Calculated properties

Bi3F4O4Sb in #8 was studied in rVV10, where its shear modulus (Hill average) equals 27.80 GPa, its Young's modulus (Hill average) equals 69.04 GPa and its Poisson's ratio (Hill average) equals 0.242.
Within MACE-MPA-0 (machine-learned potential), Co3GeAl2 in P4/mmm is found to have a shear modulus (Hill average) of 91.45 GPa, a Young's modulus (Hill average) of 237.1 GPa, an elastic constant C11 of 279.0 GPa, an elastic constant C12 of 158.1 GPa, an elastic constant C13 of 145.3 GPa and an elastic constant C33 of 288.8 GPa.
ordered In0.8Al0.2As in #160 was studied in GGA-PBEsol, where its shear modulus (Hill average) equals 28.25 GPa, its Young's modulus (Hill average) equals 72.95 GPa, its elastic constant C11 equals 101.2 GPa, its elastic constant C12 equals 39.62 GPa, its elastic constant C13 equals 33.11 GPa and its elastic constant C33 equals 109.5 GPa.
Within GGA-PBEsol, ordered In0.625Ga0.375Sb in #160 is found to have a shear modulus (Hill average) of 22.44 GPa, a Young's modulus (Hill average) of 57.74 GPa, an elastic constant C11 of 77.51 GPa, an elastic constant C12 of 30.41 GPa, an elastic constant C13 of 25.90 GPa and an elastic constant C33 of 86.34 GPa.
AuCl2IK3Rb in #6 was studied in MACE-MPA-0 (machine-learned potential), where its shear modulus (Hill average) equals 6.79 GPa, its Young's modulus (Hill average) equals 17.67 GPa, its highest zone-centre vibration of the computed cell equals 132.7 cm⁻¹, its energy of mixing from Rb4AuICl2 and K4AuICl2 in the P2/m structure equals 3.543 meV/atom, its Poisson's ratio (Hill average) equals 0.301 and its longitudinal speed of sound in a polycrystal equals 2.722 km/s.
Zr3MoIn2C2 in P3m1 was studied in PET-MAD-S 1.6 (machine-learned potential), where its shear modulus (Hill average) equals 77.03 GPa, its Young's modulus (Hill average) equals 190.2 GPa, its elastic constant C11 equals 222.8 GPa, its elastic constant C12 equals 68.66 GPa, its elastic constant C13 equals 69.07 GPa and its elastic constant C33 equals 217.1 GPa.
Sr2Ag2Al in Immm was studied in PET-OMAD-S (machine-learned potential), where its shear modulus (Hill average) equals 17.89 GPa, its Young's modulus (Hill average) equals 46.77 GPa, its Poisson's ratio (Hill average) equals 0.307, its longitudinal speed of sound in a polycrystal equals 3.480 km/s, its transverse speed of sound in a polycrystal equals 1.836 km/s and its elastic Debye temperature equals 205.9 K.
Cd3HgSTe3 in #156 was studied in Stillinger-Weber (force field), where its shear modulus (Hill average) equals 21.27 GPa, its Young's modulus (Hill average) equals 55.36 GPa, its elastic constant C11 equals 76.12 GPa, its elastic constant C12 equals 33.05 GPa, its elastic constant C13 equals 29.77 GPa and its elastic constant C33 equals 81.32 GPa.